Ga6P5As (space group No. 25), +1.6% equibiaxial strain in (100)
functional: MACE-MPA-0 (machine-learned potential)
energy relative to the unstrained cell: 5.296 meV/atom
mean in-plane stress, positive in tension: 2.466 GPa